- cesium rubidium oxide CsRbO2 (#44): r2SCAN volume 24.4 Å³/atom
- CaB2ZrO6 (#167): MACE-MPA-0 (machine-learned potential) volume 11.9 Å³/atom